Simulation summary

[a mean-field microkinetic model on r²SCAN+rVV10//rev-vdW-DF2 (worse than guessing on published processes)] Ru thermal ALD on Ru(0001) with Ru(dmpd)2 as precursor and O2 as co-reactant, doses: 10 Pa for 2 s then 100 Pa for 10 s, with 5 s purges, dmpd: 2,4-dimethylpentadienyl (remark: this model missed its lab check; the model has no sink for the precursor's carbon, so any that stays limits growth; self-limited growth, with solid RuO2 favoured): net Ru GPC at 300 °C = 1.3 atoms/nm²